Calculated properties

NpAsTe (space group #129) / HISS / largest spin moment on one atom 3.640 μB
In₂Ga₃P₄As(100) surface (space group #44), slab thickness = 8.0 Å / HSE06 / calculated band gap 1.73 eV
Ag₃Bi₃ZrS₈ (space group #166) / PBEsol / formation energy -0.51 eV/atom
Ta₄MoS₃Se₇ (space group #8) / HSE06+D3(BJ) / density of states within about 0.4 eV of the Fermi level 0.439 states/eV per atom
Cd₅ZnSe₆ (space group #156), neutral Se vacancy (site 6 of 6), pure-element reservoirs, 36-atom supercell / r2SCAN / formation energy 3.15 eV
GeGa4Se7 (space group Pc), As substituting for Se (site 2 of 7), 1 in 28 / HSE06 / calculated widest gap near the Fermi level 1.275 eV / calculated gap between filled and empty levels 1.056 eV / net spin moment of the cell 1 μB / largest spin moment on one atom 0.396 μB
HfZr₂Ag, (110)-oriented slab, ≈9-Å-thick layer / HSE06 / work function 3.91 eV
CaAl2SiO6 (space group Cc), Ni substituting for Al (6-fold site), 1 in 8 / PBEsol (remark: doubtful) / substitution energy 6.36 eV
Ag₂CuSnSe₄ (space group #121), neutral Cu on the Ag site, supercell size: 32 atoms / r²SCAN+SOC / density of states within about 0.4 eV of the Fermi level 0.504 states/eV per atom
Mg₄AgIn₅(110) surface (space group #123), slab thickness = 6.8 Å / r2SCAN / work function 3.95 eV
Co₅B₂P (space group #69), substitutional Pd impurity at the Co site (4-fold site), 1 out of 20 / HSE06 (remark: doubtful: the cells may be in different spin or electronic states, so their differences needn't come from the stated change) / net spin moment of the cell 24.86 μB
Cs2Bi2O5 (space group P1) / AM05 (remark: doubtful) / electron effective mass 1.09 m_e
YSeF (space group #129), neutral Y vacancy, pure-element reservoirs, 24-atom supercell / LDA (remark: doubtful: it includes the strain energy of another functional's geometry) / formation energy 7.80 eV
CsB₃H₃ (space group #225), substitutional Si impurity at the B site, 1 out of 24 / RS-DDH / calculated widest gap near the Fermi level 4.361 eV / net spin moment of the cell 1 μB / largest spin moment on one atom 0.076 μB
ScZr₁₂Al₃ (space group #123), neutral Zr vacancy (site 5 of 5), supercell size: 32 atoms / mBEEF / density of states within about 0.4 eV of the Fermi level 1.056 states/eV per atom
Pd2NiSb6 (space group P-31m) / PBEsol / formation energy -0.25 eV/atom
In₃Ga₂AlSb₆ (space group #115), substitutional Sn impurity at the Ga site, 1 out of 4 / r2SCAN / lattice constant a 4.542 Å / lattice constant c 19.18 Å / mean distance from the doped site to its 4 nearest neighbours 2.877 Å / change in volume per atom 2.958 %
RhPdNiAl (space group #216), neutral Pd on the Al site, pure-element reservoirs, 32-atom supercell / SevenNet-0 (machine-learned potential) / formation energy 2.57 eV
CrRh₄CuGa₂ (space group #123), substitutional Ge impurity at the Ga site (site 2 of 2), 1 out of 8 / r2SCAN / density of states within about 0.4 eV of the Fermi level 0.488 states/eV per atom / net spin moment of the cell 0.017 μB / largest spin moment on one atom 2.739 μB
SrPSe₃(100) surface (space group #14), slab thickness = 11.5 Å / vdW-DF3-opt1 / ionization potential 5.50 eV
Sn₂HgS₃ (space group #139), neutral Hg vacancy, supercell size: 30 atoms / HSE06 / density of states within about 0.4 eV of the Fermi level 0.194 states/eV per atom
GaAl₅N₅P (space group #8), neutral N vacancy (site 4 of 5), supercell size: 36 atoms / r2SCAN / net spin moment of the cell 0.999 μB / largest spin moment on one atom 0.059 μB
LaCu₂O₄ (space group #88), neutral La vacancy, supercell size: 28 atoms / LDA / density of states within about 0.4 eV of the Fermi level 0.332 states/eV per atom / net spin moment of the cell 0.000 μB / largest spin moment on one atom 0.000 μB
ZrI₂, two-dimensional structure / PBEsol / ionization potential 4.11 eV